Relaxed structures from a DFT study of TiAl3 (I4/mmm); D022 structure, in shear on (001) along [010]

They can include metastable forms, forms that only their symmetry keeps from distorting, and reference structures, such as a clean host or a free molecule. Many lattices were held, and may come from another functional.

The crystal (TiAl3), relaxed in r2SCAN with its shear strain held at 1.4% and its other strains free:
{"group": "C2/m", "cell": {"a": 9.327, "b": 3.821, "c": 3.821, "beta": 113.38}, "sites": [["Al", "2b", 0, 0.5, 0], ["Al", "4i", 0.25, 0, 0.2506], ["Ti", "2c", 0, 0, 0.5]]}

The crystal (TiAl3), relaxed in r2SCAN with its shear strain held at 3.5% and its other strains free:
{"group": "C2/m", "cell": {"a": 9.265, "b": 3.819, "c": 3.823, "beta": 112.35}, "sites": [["Al", "2b", 0, 0.5, 0], ["Al", "4i", 0.25, 0.5, 0.7485], ["Ti", "2c", 0, 0, 0.5]]}

The crystal (TiAl3), relaxed in r2SCAN with its shear strain held at 7% and its other strains free:
{"group": "C2/m", "cell": {"a": 9.184, "b": 3.814, "c": 3.829, "beta": 110.59}, "sites": [["Al", "2b", 0, 0.5, 0], ["Al", "4i", 0.25, 0.5, 0.7471], ["Ti", "2c", 0, 0, 0.5]]}

The crystal (TiAl3), relaxed in r2SCAN with its shear strain held at 10.5% and its other strains free:
{"group": "C2/m", "cell": {"a": 9.127, "b": 3.806, "c": 3.84, "beta": 108.8}, "sites": [["Al", "2b", 0, 0.5, 0], ["Al", "4i", 0.2498, 0.5, 0.7455], ["Ti", "2c", 0, 0, 0.5]]}

The crystal (TiAl3), relaxed in r2SCAN with its shear strain held at 14% and its other strains free:
{"group": "C2/m", "cell": {"a": 9.1, "b": 3.794, "c": 3.855, "beta": 106.97}, "sites": [["Al", "2b", 0, 0.5, 0], ["Al", "4i", 0.2496, 0.5, 0.7438], ["Ti", "2c", 0, 0, 0.5]]}

The crystal (TiAl3), relaxed in r2SCAN with its shear strain held at 17.5% and its other strains free:
{"group": "C2/m", "cell": {"a": 9.089, "b": 3.777, "c": 3.876, "beta": 105.17}, "sites": [["Al", "2b", 0, 0.5, 0], ["Al", "4i", 0.2493, 0.5, 0.7421], ["Ti", "2c", 0, 0, 0.5]]}

The crystal (TiAl3), relaxed in r2SCAN with its shear strain held at 21% and its other strains free:
{"group": "C2/m", "cell": {"a": 9.1, "b": 3.755, "c": 3.905, "beta": 103.39}, "sites": [["Al", "2b", 0, 0.5, 0], ["Al", "4i", 0.2491, 0.5, 0.7406], ["Ti", "2c", 0, 0, 0.5]]}

The crystal (TiAl3), relaxed in r2SCAN with its shear strain held at 23.63% and its other strains free:
{"group": "C2/m", "cell": {"a": 9.102, "b": 3.712, "c": 3.96, "beta": 102.29}, "sites": [["Al", "2d", 0, 0.5, 0.5], ["Al", "4i", 0.2491, 0.5, 0.2402], ["Ti", "2a", 0, 0, 0]]}

The crystal (TiAl3), relaxed in r2SCAN with its shear strain held at 24.07% and its other strains free:
{"group": "C2/m", "cell": {"a": 9.099, "b": 3.687, "c": 3.99, "beta": 102.24}, "sites": [["Al", "2d", 0, 0.5, 0.5], ["Al", "4i", 0.2492, 0.5, 0.2405], ["Ti", "2a", 0, 0, 0]]}

The crystal (TiAl3), relaxed in r2SCAN with its shear strain held at 22.75% and its other strains free:
{"group": "C2/m", "cell": {"a": 9.1, "b": 3.731, "c": 3.937, "beta": 102.63}, "sites": [["Al", "2b", 0, 0.5, 0], ["Al", "4i", 0.249, 0.5, 0.7403], ["Ti", "2c", 0, 0, 0.5]]}

The crystal (TiAl3), relaxed in PBEsol with its shear strain held at 1.4% and its other strains free:
{"group": "C2/m", "cell": {"a": 9.325, "b": 3.817, "c": 3.817, "beta": 113.36}, "sites": [["Al", "2d", 0, 0.5, 0.5], ["Al", "4i", 0.25, 0, 0.7506], ["Ti", "2a", 0, 0, 0]]}

The crystal (TiAl3), relaxed in PBEsol with its shear strain held at 3.5% and its other strains free:
{"group": "C2/m", "cell": {"a": 9.262, "b": 3.815, "c": 3.819, "beta": 112.33}, "sites": [["Al", "2d", 0, 0.5, 0.5], ["Al", "4i", 0.25, 0.5, 0.2485], ["Ti", "2a", 0, 0, 0]]}

The crystal (TiAl3), relaxed in PBEsol with its shear strain held at 7% and its other strains free:
{"group": "C2/m", "cell": {"a": 9.181, "b": 3.81, "c": 3.826, "beta": 110.58}, "sites": [["Al", "2d", 0, 0.5, 0.5], ["Al", "4i", 0.2499, 0.5, 0.2468], ["Ti", "2a", 0, 0, 0]]}

The crystal (TiAl3), relaxed in PBEsol with its shear strain held at 10.5% and its other strains free:
{"group": "C2/m", "cell": {"a": 9.126, "b": 3.801, "c": 3.838, "beta": 108.79}, "sites": [["Al", "2d", 0, 0.5, 0.5], ["Al", "4i", 0.2497, 0.5, 0.2452], ["Ti", "2a", 0, 0, 0]]}

The crystal (TiAl3), relaxed in PBEsol with its shear strain held at 14% and its other strains free:
{"group": "C2/m", "cell": {"a": 9.098, "b": 3.788, "c": 3.853, "beta": 106.97}, "sites": [["Al", "2d", 0, 0.5, 0.5], ["Al", "4i", 0.2494, 0.5, 0.2433], ["Ti", "2a", 0, 0, 0]]}

The crystal (TiAl3), relaxed in PBEsol with its shear strain held at 17.5% and its other strains free:
{"group": "C2/m", "cell": {"a": 9.085, "b": 3.77, "c": 3.876, "beta": 105.18}, "sites": [["Al", "2d", 0, 0.5, 0.5], ["Al", "4i", 0.249, 0.5, 0.2415], ["Ti", "2a", 0, 0, 0]]}

The crystal (TiAl3), relaxed in PBEsol with its shear strain held at 21% and its other strains free:
{"group": "C2/m", "cell": {"a": 9.09, "b": 3.744, "c": 3.911, "beta": 103.45}, "sites": [["Al", "2d", 0, 0.5, 0.5], ["Al", "4i", 0.2487, 0.5, 0.2398], ["Ti", "2a", 0, 0, 0]]}

The crystal (TiAl3), relaxed in PBEsol with its shear strain held at 23.63% and its other strains free:
{"group": "C2/m", "cell": {"a": 9.094, "b": 3.688, "c": 3.98, "beta": 102.44}, "sites": [["Al", "2d", 0, 0.5, 0.5], ["Al", "4i", 0.2485, 0.5, 0.2394], ["Ti", "2a", 0, 0, 0]]}

The crystal (TiAl3), relaxed in PBEsol with its shear strain held at 22.75% and its other strains free:
{"group": "C2/m", "cell": {"a": 9.093, "b": 3.716, "c": 3.946, "beta": 102.7}, "sites": [["Al", "2d", 0, 0.5, 0.5], ["Al", "4i", 0.2485, 0.5, 0.2393], ["Ti", "2a", 0, 0, 0]]}

The crystal (TiAl3), relaxed in RPBE with its shear strain held at 1.4% and its other strains free:
{"group": "C2/m", "cell": {"a": 9.454, "b": 3.871, "c": 3.872, "beta": 113.37}, "sites": [["Al", "2b", 0, 0.5, 0], ["Al", "4i", 0.25, 0, 0.2506], ["Ti", "2c", 0, 0, 0.5]]}

The crystal (TiAl3), relaxed in RPBE with its shear strain held at 3.5% and its other strains free:
{"group": "C2/m", "cell": {"a": 9.392, "b": 3.87, "c": 3.874, "beta": 112.34}, "sites": [["Al", "2b", 0, 0.5, 0], ["Al", "4i", 0.25, 0.5, 0.7484], ["Ti", "2c", 0, 0, 0.5]]}

The crystal (TiAl3), relaxed in RPBE with its shear strain held at 7% and its other strains free:
{"group": "C2/m", "cell": {"a": 9.308, "b": 3.865, "c": 3.882, "beta": 110.59}, "sites": [["Al", "2b", 0, 0.5, 0], ["Al", "4i", 0.2499, 0.5, 0.7467], ["Ti", "2c", 0, 0, 0.5]]}

The crystal (TiAl3), relaxed in RPBE with its shear strain held at 10.5% and its other strains free:
{"group": "C2/m", "cell": {"a": 9.253, "b": 3.856, "c": 3.893, "beta": 108.8}, "sites": [["Al", "2b", 0, 0.5, 0], ["Al", "4i", 0.2497, 0.5, 0.745], ["Ti", "2c", 0, 0, 0.5]]}

The crystal (TiAl3), relaxed in RPBE with its shear strain held at 14% and its other strains free:
{"group": "C2/m", "cell": {"a": 9.224, "b": 3.844, "c": 3.91, "beta": 106.99}, "sites": [["Al", "2b", 0, 0.5, 0], ["Al", "4i", 0.2494, 0.5, 0.7431], ["Ti", "2c", 0, 0, 0.5]]}

The crystal (TiAl3), relaxed in RPBE with its shear strain held at 17.5% and its other strains free:
{"group": "C2/m", "cell": {"a": 9.211, "b": 3.828, "c": 3.933, "beta": 105.2}, "sites": [["Al", "2b", 0, 0.5, 0], ["Al", "4i", 0.2491, 0.5, 0.7412], ["Ti", "2c", 0, 0, 0.5]]}

The crystal (TiAl3), relaxed in RPBE with its shear strain held at 21% and its other strains free:
{"group": "C2/m", "cell": {"a": 9.219, "b": 3.805, "c": 3.965, "beta": 103.44}, "sites": [["Al", "2b", 0, 0.5, 0], ["Al", "4i", 0.2486, 0.5, 0.7393], ["Ti", "2c", 0, 0, 0.5]]}

The crystal (TiAl3), relaxed in RPBE with its shear strain held at 22.75% and its other strains free:
{"group": "C2/m", "cell": {"a": 9.216, "b": 3.775, "c": 4.006, "beta": 102.74}, "sites": [["Al", "2b", 0, 0.5, 0], ["Al", "4i", 0.2486, 0.5, 0.739], ["Ti", "2c", 0, 0, 0.5]]}

The crystal (TiAl3), relaxed in RPBE with its shear strain held at 24.07% and its other strains free:
{"group": "C2/m", "cell": {"a": 9.214, "b": 3.74, "c": 4.051, "beta": 102.3}, "sites": [["Al", "2d", 0, 0.5, 0.5], ["Al", "4i", 0.2486, 0.5, 0.239], ["Ti", "2a", 0, 0, 0]]}

The crystal (TiAl3), relaxed in RPBE with its shear strain held at 23.19% and its other strains free:
{"group": "C2/m", "cell": {"a": 9.215, "b": 3.766, "c": 4.019, "beta": 102.58}, "sites": [["Al", "2d", 0, 0.5, 0.5], ["Al", "4i", 0.2486, 0.5, 0.239], ["Ti", "2a", 0, 0, 0]]}

The crystal (TiAl3), relaxed in RPBE with its shear strain held at 23.63% and its other strains free:
{"group": "C2/m", "cell": {"a": 9.214, "b": 3.748, "c": 4.04, "beta": 102.47}, "sites": [["Al", "2d", 0, 0.5, 0.5], ["Al", "4i", 0.2487, 0.5, 0.2392], ["Ti", "2a", 0, 0, 0]]}
